PBEsol gives ordered In0.25Al0.75As (Cm) (-1% uniaxial strain along [001]) a lattice parameter a of 13.58 Å, a unit cell dimension b of 4.102 Å, a lattice parameter c of 7.005 Å, a crystallographic density D_x of 4.285 g/cm³, a mean nearest-neighbor separation of 2.469 Å and a shortest In nearest-neighbour distance of 2.587 Å.
r²SCAN predicts that PdSe (P42/m) has a lattice parameter a of 6.790 Å, a lattice parameter c of 6.960 Å, a crystallographic density D_x of 7.676 g/cm³, a mean nearest-neighbor separation of 2.452 Å and a minimum nearest-neighbour distance for Pd of 2.444 Å. Experimentally, it has a = 6.73, c = 6.91 Å (B34) and a density of 7.8 g/cm³.
PBEsol predicts that La3Hg (I4/mmm) has a lattice parameter a of 4.836 Å, a lattice parameter c of 10.09 Å, a crystallographic density D_x of 8.689 g/cm³ and a mean nearest-neighbor separation of 3.419 Å.
PBE predicts that ordered TiSi0.75Ge0.25 (P2/m) has a lattice parameter a of 4.364 Å, a unit cell dimension b of 3.653 Å, a lattice parameter c of 7.589 Å, a crystallographic density D_x of 4.796 g/cm³, a mean nearest-neighbor separation of 2.619 Å and a β (conventional cell) of 94.48 deg.
PBE+D3(BJ) predicts that ordered NbW0.5Mo0.5Se4 (Imm2) (+2% biaxial strain in the (010) plane) has a lattice parameter a of 3.416 Å, a unit cell dimension b of 25.07 Å, a lattice parameter c of 5.918 Å, a crystallographic density D_x of 7.193 g/cm³, a mean nearest-neighbor separation of 2.575 Å and a shortest W nearest-neighbour distance of 2.553 Å.
PBEsol predicts that ordered Si0.5Ge0.5O2 (Cmmm) has a lattice parameter a of 6.062 Å, a unit cell dimension b of 6.129 Å, a lattice parameter c of 2.785 Å, a crystallographic density D_x of 5.286 g/cm³, a mean nearest-neighbor separation of 1.809 Å and a shortest O nearest-neighbour distance of 1.799 Å.
LDA predicts that SrTaNb2O6 (Amm2) (-0.8% uniaxial strain along [001]) has a lattice parameter a of 2.899 Å, a unit cell dimension b of 11.67 Å, a lattice parameter c of 7.236 Å, a crystallographic density D_x of 7.469 g/cm³, a mean nearest-neighbor separation of 2.029 Å and a shortest Nb nearest-neighbour distance of 1.917 Å.
PBEsol predicts that beta-BeO (-2% biaxial strain in the (001) plane) has a lattice parameter a of 4.522 Å, a lattice parameter c of 2.720 Å, a crystallographic density D_x of 2.987 g/cm³, a mean nearest-neighbor separation of 1.610 Å, a shortest O nearest-neighbour distance of 1.610 Å and a first-shell O bond distance (max.) of 1.653 Å. As measured, unstrained BeO (rutile, P42/mnm) has a density of 2.69 g/cm³ (high-temperature form, above about 2050 C). As measured, unstrained BeO (β, P42/mnm) has a = 4.75, c = 2.74 Å (high-temperature phase, prepared at 2100 C, X-ray diffraction).